- monoclinic Bi3SbTe6 in Pm, no. 6: PET-OMat-S+D3(BJ) (machine-learned potential) volume per atom 33.4 Å^3/atom
- tetragonal Na2ClF in P4/mmm, no. 123: r²SCANh calculated band gap E_g 6.80 eV